Simulation summary

[DFT-r2SCAN] CuZn (Pm-3m, No. 221), sheared along [1-11] on (110), cell otherwise free to relax: volumetric strain at a shear strain of 7% = 0.0 %
[G0W0@ωB97X-D3(BJ)//ωB97X-D3(BJ)] gaseous Ti(CF3)(OMe)3, name: trimethoxo(trifluoromethyl)titanium (remark: not checked against measurements): ionization energy of occupied level 7, counted from the highest, degenerate levels grouped = 15.6 eV, ionization energy of occupied level 8, counted from the highest, degenerate levels grouped = 15.7 eV, ionization energy of occupied level 9, counted from the highest, degenerate levels grouped = 16.0 eV, ionization energy of occupied level 10, counted from the highest, degenerate levels grouped = 17.8 eV, ionization energy of occupied level 11, counted from the highest, degenerate levels grouped = 18.7 eV, ionization energy of occupied level 12, counted from the highest, degenerate levels grouped = 22.0 eV
[PBEsol ΔSCF on r²SCAN+rVV10 geometries] bare Ru(0001), Cl atom (bonded to Ta, and to 2 Ru of the surface; one of 2 alike) of intact adsorbed TaCl5, coverage 0.99 per nm² (remark: not checked against measurements): ΔEB(Cl 2p3/2) + Φ(adsorbate-free surface), relative to the average over 5 Cl bonded to Ta in gaseous TaCl5 = -1.75 eV
[transition-state theory with Eckart tunneling on PW6B95-D3(BJ)//ωB97X-D3(BJ)] gas-phase protolysis MoCp2Cl2 + HI → MoCpCl2I + CpH (remark: the same calculation in ωB97M-V missed its lab check on rates; needs a change of spin, so may be far slower): log10 of the high-pressure-limit rate constant (cm³ molecule⁻¹ s⁻¹) for the triplet pathway at 100 °C = -32.5, log10 of the high-pressure-limit rate constant (cm³ molecule⁻¹ s⁻¹) for the triplet pathway at 200 °C = -28.4, log10 of the high-pressure-limit rate constant (cm³ molecule⁻¹ s⁻¹) for the triplet pathway at 300 °C = -25.8, log10 of the high-pressure-limit rate constant (cm³ molecule⁻¹ s⁻¹) for the triplet pathway at 400 °C = -23.9
[one-shot HSE06 on r²SCAN+rVV10 orbitals and geometries] free-standing SnO2(110) thin film (rutile, P42/mnm, 6 cation layers), dopants in the second cation layer: 1 Ti for Sn in a bare 2×1 cell of 43 Å² (remark: not checked against measurements): solution energy (taking up rutile TiO2 and giving off rutile SnO2) = 0.296 eV per Ti
[PBEsol on r²SCAN geometries] Ru2Al3 (I4/mmm, No. 139), Hf_Ru (remark: not checked against measurements): solution energy of Hf relative to bulk Hf and bulk Ru = 1.33 eV
[r²SCAN+rVV10//rev-vdW-DF2] surface reaction CH2CCHC(CH)O_ads → CH2CCHCO_ads + CH_ads at the Al/Ru-terminated (110) surface of RuAl (remark: not checked against measurements; the slab's lower magnetic state isn't used): reaction energy for separately adsorbed reactants and products = -0.53 eV
[DFT-HSE06] zinc-blende GaP (F-43m, No. 216), Cl_i, in the most stable geometry along its diffusion pathway (remark: a rival form or path lies close; not checked against measurements): principal value of the isotropic elastic dipole tensor, P, for q = -1 and EF = E_VBM (positive = expansive) = 13.7 eV
[LAK on r²SCAN geometries] amorphous multicomponent oxide with In, Ga and Zn cations in a mole ratio of 1:1:2, O atom (bonded to 1 In and 2 Ga; 3.90 Å from the defect) at interstitial H (charge +1; as a hydroxyl; nearest metals Ga at 2.4 Å, Zn at 2.5 Å, Ga at 2.7 Å, Zn at 2.8 Å and In at 2.9 Å) (remark: such values missed their lab check; a learned potential made the glass): C_Q(¹⁷O) = 5.92 MHz
[DFT-HSE06] a Ga dangling bond (backed by three N) with Ge in place of the Ga near the interface of SiO2 on the polar faces of Al0.25Ga0.75N, 0.6 Å into the Al0.25Ga0.75N from interface 1, the metal face, (0001), of Al0.25Ga0.75N against SiO2 (remark: one site in one model): integrated spin density in charge state +1 = 1 μB, minimum bond length at the Ge atom (Ge–N bond), charge state +1 = 1.908 Å, partial charge of the germanium atom from intrinsic atomic orbitals, charge state +1 = 1.00 e, Hirshfeld spin population of the most spin-polarized atom, Ge, charge state +1 = 0.53 μB
[PBE0-D3(BJ) on r²SCAN+rVV10 geometries] amorphous-phase LaAlO3, reaction Al-O + H2 → Al-H + H-O of one molecule with one Al-O bond, one site chosen for a low-lying TS, bond length 1.78 Å, attacked Al neighbors: 4 O, leaving O neighbors: 3 Al + 1 La, angles to the bond: 91°, 92°, 175° (remark: barely checked against measurements; a learned potential made the glass; probably about 0.2 eV too low, to judge by coupled cluster on molecules; the search is unsure in glasses with a metal; the attacked bond doesn't fully break): ΔE‡ (relative to the separated gas molecule and glass) = 0.82 eV, activation energy relative to the molecule's lowest-energy state next to the bond = 0.89 eV
[r²SCAN molecular dynamics] Si(100)-(2×1) with F-saturated dimers (1 F on each dimer Si), one impact of a neutral 5 eV F atom, incident along the surface normal, aim point 0.1 Å from the topmost Si, trajectory 0.59 Å from F (1.5 Å above the top) and 0.10 Å from a top Si, T = 0 K (remark: the total energy wasn't well conserved; one trajectory, not a mean): maximum Si recoil energy in the slab = 2.57 eV, maximum F recoil energy in the slab = 3.32 eV
[r²SCAN+rVV10] adsorbate-free β-Mo2N(001), etch step *NH2 + *NH → *N + NH3(g) (NH3 forming from NH2 and a neighbouring NH; once the site has reacted with 3 HBr), cell area 1.44 nm² (remark: not checked against measurements; its electronic state is in doubt; other bonds change too; r2SCAN+rVV10's magnetism here may be an artefact; the initial surface may have a lower form; the surface is metastable, as it has a lower form): reverse barrier from the adsorbed products = 1.51 eV
[HISS] zincite (ZnO), H_i–N_O pair, total magnetic moment 1 μB for q = +1 and 0 μB for q = 0, metastable configuration at q = 0 (remark: the carrier changes its orbital on the way; one vibration describes it poorly; such barriers missed their lab check, and real ones can be far lower): classical barrier for electron capture at charge state +1 (configuration-coordinate diagram) = 0.84 eV, activation barrier for capture of an electron at charge +1, Marcus model = 0.39 eV, Marcus-theory energy barrier to hole capture, initial charge 0 = 0.00 eV
[a mean-field microkinetic model on optB88-vdW//rev-vdW-DF2 (worse than guessing on published processes)] thermal ALD of Mo on Mo(111) from Mo(C6H6)2, then O3, then H2, doses: 10 Pa for 2 s then 100 Pa for 10 s then 100 Pa for 10 s, with 5 s purges (remark: this model missed its lab check; the model has no sink for the precursor's carbon, so any that stays limits growth; saturation is unsure, as dense layers rebuild the surface; no growth of Mo, with solid MoO2 favoured; that may be false, as this functional puts deposition too far uphill; the lack of growth may be false, as a ligand can't leave in the model): net growth per cycle (GPC) of Mo at 100 °C = 0.00 atoms/nm², net growth per cycle (GPC) of Mo at 200 °C = 0.00 atoms/nm²
[LAK on r²SCAN geometries] amorphous GaZnO_x (Ga/Zn = 1/2), O atom (bonded to 4 Zn; 3.02 Å from the defect) at an O vacancy (charge +2; the missing O was bonded to 1 Ga and 2 Zn; nearest metals Ga at 1.9 Å, Zn at 2.6 Å, Zn at 3.0 Å, Ga at 3.0 Å and Zn at 3.6 Å) (remark: such values missed their lab check; a learned potential made the glass): C_Q(¹⁷O) = -1.22 MHz
[DFT-PBEsol] amorphous SiO2 with 4.1 OH per nm², band of the Si-O stretch of O bonded to Hf and Si (mixed with the bend of OH bonded to Si; 2 modes per cell) at the reacting site before the step O-H* + O-Hf(NEtMe)3* → (O)2Hf(NEtMe)2* + HNEtMe (earlier: Hf(NEtMe)4 binds at O-H and loses NEtMe as HNEtMe), 1.5 nm² cell (remark: such values missed their lab check in r2SCAN+rVV10; one small patch, and a learned potential made the glass): harmonic vibrational frequency (intensity-weighted average) = 971 cm-1
[DFT-PBEsol] Ir(111) with no preadsorbed species, band of the rock of CH3 bonded to C (mixed with the twist of CH2 bonded to C and Ir; the higher in wavenumber of 2 such; one mode per cell) at the reacting site before the step Et* + H* → C2H6 (earlier: C2H6 dissociates at a bond to H), simulation cell of 1.0 nm² (remark: such values missed their lab check in r2SCAN+rVV10): harm. freq. = 1167 cm-1
[PBE0-D3(BJ)//ωB97X-D3(BJ) (ωB97X-V for some structures)] oxidative-addition intermediate for CoH(PF3)3(g) + H2(g) → CoH3(PF3)3(g), spin multiplicity 1, containing both the breaking and the forming bonds (remark: not checked against measurements): H − H(separated reactants) at 298 K = -88.1 kJ/mol
[PBEsol ΔSCF on HSE06 geometries] SiO2/Si0.5Ge0.5(001) system with the in-plane lattice parameter fixed to that of Si, O atom (bonded to 2 Si at 1.62 to 1.65 Å with an angle of 150°; 3.2 Å from the defect's centre; 0.7 Å into the amorphous SiO2 from the interface) at a Si dangling bond (backed by three O) (charge 0; spin moment 1 μB; 3.2 Å into the amorphous SiO2 from the interface) in a stack (remark: atoms' shifts narrowly missed their lab check; one small model of the interface; the alloy is an ordered stand-in): initial-state term of ΔEB(O 1s) relative to the same atom in the defect-free model = 0.07 eV, final-state contribution to the O 1s core-level shift relative to the same atom without the defect = -0.09 eV
[PBE0-D3(BJ) on r²SCAN+rVV10 geometries] amorphous-phase HfSiO4, reaction Hf-O + CH3OH → Hf-OCH3 + H-O of one molecule with one Hf-O bond, at one representative 2.11 Å Hf–O bond, attacked Hf coordinated by 6 O, leaving O by 1 Si and 2 Hf at 92° and 135° to that bond (remark: barely checked against measurements; a learned potential made the glass; other bonds change too; probably about 0.2 eV too low, to judge by coupled cluster on molecules; the search is unsure in glasses with a metal; the attacked bond doesn't fully break): ΔE‡ (relative to the separated gas molecule and glass) = 1.56 eV, activation energy relative to the molecule's lowest-energy state next to the bond = 1.19 eV
[optB88-vdW//rev-vdW-DF2] reaction Ni(dmap)2* + H* → Ni(dmap)* + Hdmap* on Ni/Si-terminated NiSi(010) (axes b < a < c), Hdmap: 1-dimethylamino-2-propanol, dmap: 1-dimethylamino-2-propoxide (remark: this method puts whole depositions too far uphill): reaction energy for separately adsorbed reactants and products = -0.67 eV
[harmonic transition-state theory on r²SCAN+rVV10//rev-vdW-DF2] decomposition of surface-bound CH3C(CH3)NCCH3 to surface-bound CH3C(CH3)N and CH3C on aluminum-terminated NiAl(100) (remark: the same calculation in rev-vdW-DF2 missed its lab check on barriers; a structure isn't fully relaxed): lg(k_fwd/s⁻¹) at 200 °C = 9.0, lg(k_fwd/s⁻¹) at 300 °C = 10.0, lg(k_fwd/s⁻¹) at 400 °C = 10.7, log10 of the site-normalized backward rate constant in s⁻¹ at unit coverages, 300 °C = -2.6
[DFT-r2SCAN] amorphous multicomponent oxide with In, Ga and Zn cations in a mole ratio of 3:1:1, O atom (bonded to 1 In, 1 Ga and 2 Zn; to 1 In, 1 Ga and 1 Zn without the defect; 3.17 Å from the defect) at an O vacancy holding two H (charge +2; as one H on metal and a hydroxyl; the missing O was bonded to 2 In and 1 Ga; nearest metals Ga at 1.7 Å, In at 2.3 Å, In at 2.9 Å, In at 3.3 Å and Zn at 3.4 Å) (remark: not checked against measurements; a learned potential made the glass; includes a lasting rearrangement of the glass; without the cell's charged background, about 0.2 eV higher per unit of positive charge; with the core hole its sign may differ): ΔEB(O 1s, initial state) with respect to the pristine-film O average = -0.44 eV, initial-state ΔBE(O 1s) vs. the same atom without the defect = 0.12 eV
[TASK on r²SCAN+rVV10 geometries] a shorted capacitor of tetragonal (P42/nmc) HfO2 (100) between Ir(110) electrodes, 8 cation planes thick, clamped to the polar phase's lattice, pseudocubic indices, fourfold axis in the plane along the polar phase's long axis, fcc Ir strained to fit the film, abrupt single-domain model (remark: the same calculation in HSE06 missed its lab check): electron injection barrier (average of top and bottom contacts) = 2.71 eV, p-type SBH (average of both contacts) = 3.25 eV
[HSE06 on r²SCAN geometries] amorphous multicomponent oxide with In, Ga and Zn cations in a mole ratio of 3:2:1, O atom (bonded to 2 In, 1 Ga and 1 Zn; to 1 In, 1 Ga and 1 Zn without the defect; 3.34 Å from the defect) at an O vacancy (charge +2; the missing O was bonded to 1 In and 2 Ga; nearest metals Ga at 1.7 Å, In at 2.4 Å, Ga at 2.9 Å, Ga at 3.0 Å and In at 3.4 Å) (remark: such values missed their lab check; a learned potential made the glass; includes a lasting rearrangement of the glass): C_Q(¹⁷O) = 2.77 MHz
[r²SCAN ΔSCF on r²SCAN+rVV10 geometries] HfO2(001) (monoclinic, fluorinated, bridging F: 7.6 nm⁻²), surface Hf atom (bonded to 4 O and 2 F, and to O of the adsorbate; 0.9 Å below the adsorbate-free surface's top heavy atom) beside intact adsorbed hexafluoroacetylacetone (enol), adsorbed at an areal density of 0.95/nm² (remark: its lab check passed, but had no case like this; one of several forms of this termination; the surface is metastable, as it has a lower form; its calibration, in a metal, may not carry over; at best metastable, as a reacted form is lower; less sure for a transition metal in a compound): binding energy Eb of the hafnium 4f7/2 level with respect to the vacuum level of the surface without adsorbates (calibrated to one measured line) = 22.48 eV
[DFT-r2SCAN] monolayer of Ga2SSe2 adopting the α-In2Se3 structure, layer sequence Se–Ga–S–Ga–Se from top to bottom, polar start, lower cation fourfold and upper cation sixfold coordinated, relaxed (remark: not checked against measurements; another form is lower than the polar one): valence band maximum with respect to the top-surface vacuum level = -6.605 eV, CBM energy referenced to the top-surface vacuum level = -4.781 eV
[HSE06 ΔSCF on r²SCAN+rVV10 geometries] bare GaAs(110), Ta atom (bonded to 5 Cl, and to As of the surface) of intact adsorbed TaCl5, coverage 0.74 per nm² (remark: its lab check passed, but had no case like this; its calibration, in a metal, may not carry over; less sure, as electrons probably drifted into a level that the hole pulls down; less sure for a transition metal in a compound): binding energy Eb of the tantalum 4f7/2 level with respect to the vacuum level of the surface without adsorbates (calibrated to one measured line) = 31.24 eV
[rev-vdW-DF2] bare θ-TaN(0001), ending in Ta, ordered monolayer of the carboxylic acid C5H10O2 (R-COOH → RCOO* + ½ H2, R = butyl), 3.84 molecules per nm², 2 per cell (remark: this kind of calculation missed its lab check; such tilts were far too large; a carboxylate has bent over, and binds through its carbon too): mean tilt angle θ of the tails relative to the surface normal = 47.5 deg
[RPBE on r²SCAN geometries] Ti3SiC2 (P6_3/mmc, No. 194), Zn_i diffusion (remark: not checked against measurements): activation energy for migration within the (001) plane = 0.16 eV, upper bound on the 3D migration barrier = 7.05 eV, highest saddle-point energy along the Zn diffusion path relative to bulk Zn = 1.51 eV
[DFT-HSE06] 2H-AlN, S_N, charge 0, spin 1/2, about Cs symmetry, nucleus: Al with 4 N at 1.86 to 1.90 Å, 4.99 Å from the atom with the most spin, mean of 2 alike (remark: the isotropic part lacks core polarization): principal ²⁷Al hyperfine coupling of smallest magnitude = 37.4 MHz, intermediate-magnitude principal value of the ²⁷Al hyperfine tensor = 37.5 MHz, largest-magnitude principal value of the ²⁷Al hyperfine tensor = 41.9 MHz